LAK on r²SCAN geometries gives an O atom (neighbours Zn at 1.93 Å (which has 4 O), Zn at 1.96 Å (3 O), Zn at 2.03 Å (4 O), Zn at 2.05 Å (4 O); 3.23 Å from the defect) at an O vacancy holding one H (charge 0; as H on metal; the missing O was bonded to 4 Zn; nearest metals Zn at 1.9 Å, Zn at 1.9 Å, Zn at 2.2 Å, Zn at 2.7 Å and Zn at 2.9 Å) in amorphous Ga-Zn oxide (Ga:Zn = 1:5) (remark: not checked against measurements; a learned potential made the glass; it may ionize in a larger cell; this form is never the stable one in HSE06) a ¹⁷O isotropic hfcc of -48.6 MHz, a principal ¹⁷O HFCC (smallest in magnitude) of -40.7 MHz, a ¹⁷O hyperfine principal value (intermediate in magnitude) of -41.0 MHz and a ¹⁷O hyperfine tensor eigenvalue of greatest magnitude of -64.2 MHz. PBE0-D3(BJ)//ωB97X-D3(BJ) predicts that the gas-phase dissociative electron attachment e⁻ + CoCp(CO)(CNMe) → CoCp(CO) + CNMe⁻ (as loosely held pieces) (CNMe: methyl isocyanide) (remark: not checked against measurements; the double hybrid and the other functionals disagree) has a reaction threshold energy from thermochemistry at 0 K of 1.67 eV. PBEsol at r²SCAN's lattice predicts that the C–Se complex (C_P–Se_P) in ZB InP (charge 0, Cs symmetry, local vibrational mode: the 2nd highest of 3) has a harmonic wavenumber for a supercell of 64 lattice sites with single-k-point sampling of 524 cm-1. LAK on r²SCAN+rVV10 geometries predicts that 2H-phase MoS2 (P63/mmc) with 1% F-for-S substitution (dopant concentration 3.7×10²⁰ cm⁻³) (bulk layered crystal, periodic array of neutral dopants, at the undoped r2SCAN+rVV10 lattice, site symmetry m, no spin-orbit coupling) (remark: not checked against measurements; another form is close in energy, and other methods may prefer it) has a shift of the lowest majority-spin component of the split CBM relative to the undoped CBM of -0.011 eV, a spectral weight of the lowest sublevel of the split conduction band edge (majority spin) of 88 %, a majority-spin energy shift due to doping of the second-lowest-lying level of the split conduction band bottom of 0.193 eV and a spectral weight of level 2 (second-lowest in energy) of the split conduction band edge, majority spin of 8 %. r²SCAN on r²SCAN+rVV10 geometries gives a C atom (bonded to 3 H and C; one of 3 alike) of intact adsorbed (3-aminopropyl)triethoxysilane on dried a-SiO2 with strained, exposed Si atoms and 1.4 free OH groups per nm² (coverage 0.69 per nm²) (remark: one small patch, and a learned potential made the glass; the surface is metastable, as it has a lower form) a ground-state q_Bader(C) of 0.06 e, a Bader charge of C with the core hole (hole charge included) of -1.11 e, a core-hole-induced increase in the adsorbate's Bader electron count (overestimates CT) of 0.05 and a difference between the highest and lowest initial-state C 1s shifts of like atoms of 0.50 eV. r²SCAN on HSE06 geometries predicts that the In–Lu complex (In_Hf–Lu_Hf) in baddeleyite-type HfO2 (charge -1, spin 1/2, about C1 symmetry, nucleus: Hf with 7 O at 2.05 to 2.21 Å, 2.1 Å from the atom with the most spin) (remark: this charge is never the stable one; the isotropic part lacks core polarization) has an isotropic component of the ¹⁷⁷Hf hyperfine tensor of -20.9 MHz and an axial part (A∥ − A_iso)/2 of the ¹⁷⁷Hf hyperfine tensor of -0.69 MHz. rev-vdW-DF2 gives the surface reaction HCHO* → HCO* + H* over Rh(111) in the presence of 1.9 adsorbed acac groups per nm² (1.57 nm² cell, acac: acetylacetonate) (remark: this method missed its lab check on clean surfaces' barriers; any barrier to entering the layer is left out) a TS energy vs. gas-phase reactant of -0.99 eV. PBEsol on HSE06 geometries predicts that the Zn–vacancy complex (Zn_Al–V_N) in wurtzite AlN (space group P63mc, No. 186) (charge +1, spin 1/2, about Cs symmetry, nucleus: Zn with 3 N at 1.95 to 1.97 Å, part of the defect, 3.38 Å from the atom with the most spin) (remark: the isotropic part lacks core polarization) has an a_iso(⁶⁷Zn) of 5.30 MHz and an axial hyperfine parameter b(⁶⁷Zn) (where A∥ = a + 2b) of 5.25 MHz. r²SCAN molecular dynamics gives one impact of a neutral 35 eV Ar atom on Mo(110) + 0.5 ML O (3-fold hollow, 2×1) (incident along the normal, aimed at a point 0.1 Å from the middle of the widest gap between the top atoms, on a line that passes 1.57 Å from Mo 0.1 Å below the top and 1.60 Å from Mo 0.1 Å below the top, slab at 0 K) (remark: not checked against measurements; one trajectory, not a mean) a substrate broken-bond count (final state) of 0.00. PBE0-D3(BJ)/SMD//B3LYP-D4 gives rupture of the B-N bond of the B(NH2)2-NHB(NH2)2 cluster model of BN by water, aqueous (3 further explicit waters, in pure water, associative path) (remark: this method missed its lab check; in ωB97M-V/SMD it lies below a neighboring minimum, so is no barrier from that side) a G_rel of the 2nd TS (H transfer, 25 °C, reference: reactants at infinite separation) of 34.8 kJ/mol and a ΔG‡ for H transfer via TS3 measured from the separated reactants at 25 °C of 33.1 kJ/mol. harmonic transition-state theory on rev-vdW-DF2 gives the reaction NH2NH* → NHNH* + H* on Ir(100) (remark: this method missed its lab check on barriers) a log10 of the forward rate constant in s⁻¹ at 200 °C of 7.4, a log10 of the forward rate constant in s⁻¹ at 300 °C of 8.4, a log10 of the forward rate constant in s⁻¹ at 400 °C of 9.1 and a log10 of the reverse rate constant in s⁻¹ at 300 °C, per site at unit coverages of -0.3. r²SCAN+rVV10 gives (001)-oriented polar orthorhombic Hf0.5Zr0.5O2 (space group Pca2_1) between short-circuited (110)-oriented tungsten electrodes (8 cation planes thick, ordered alloy, bcc W strained to fit the film, abrupt single-domain model, polarization counted from cubic fluorite, with Ti in place of the metal of the electrode's first plane at its top interface, polarized away from the top interface) (remark: not checked against measurements) a shift in the top-interface electron SBH from the unmodified interface's of -0.40 eV. ωB97X-D3(BJ) gives gaseous SbCl2(OiPr)⁻ (doublet, anion of: dichloro(isopropoxo)antimony) a shortest central atom–ligand distance d(Sb–Cl) of 2.585 angstrom, a center-to-ligand d_max(Sb–Cl) of 2.615 angstrom, a d(Sb–O) of 1.962 angstrom, an angle subtended at Sb by two Cl atoms of 171 degrees, a smallest Cl–Sb–O bond angle of 88 degrees and a maximum bond angle θ(Cl-Sb-O) of 89 degrees. detailed balance with unit sticking on rev-vdW-DF2 gives CH3Cl adsorbed on HfN(100) exposing both Hf and N atoms (remark: this method missed its lab check on binding energies) a log10(kd/s⁻¹) for desorption at 200 °C of 9.3, a log10(kd/s⁻¹) for desorption at 300 °C of 10.2 and a log10(kd/s⁻¹) for desorption at 400 °C of 10.8. PBEsol on rescaled r²SCAN geometries predicts that a single C atom inserted into amorphous Ti35Si22N43 (in one cell, at the most stable site, with nearby atoms Si 1.85, Si 1.85, Si 1.86, Si 1.88 Å away, without zero-point energy) (remark: not checked against measurements; a most stable site has a host atom moved to another place, and a lower one may have been missed; a learned potential made the glass) has a heat of solution per atom at the most favorable site, relative to diamond of -0.18 eV. r²SCAN+rVV10 gives the band of the C-H stretch of CH2 bonded to C and three Ru (the higher in wavenumber of 2 such; one mode per cell) at the reacting site before the step Et* + H* → C2H6 (earlier: C2H6 dissociates at a bond to H) on bare Ru(0001) (1.0 nm² cell) (remark: not checked against measurements) an IR band intensity per simulation cell (electric field along the surface normal) of 1.9 km/mol.